Simulation summary

formula	space group	theory	electron effective mass [electron masses]
Ga2B2N3As	Pmm2	optB88-vdW	0.36